Simulation summary

[r²SCAN] hexagonal lanthana, O-Zr pair (O(i)–Zr(La)), ground-state configuration in each charge state (remark: one charge would lose its carrier to a band; not checked against measurements): transition level above valence band (+2/+1) = -0.04 eV, pressure coefficient of the transition level's height above the valence band (+2/+1) = -15 meV/GPa, pressure coefficient of the transition level's depth below the conduction band (+2/+1) = 17 meV/GPa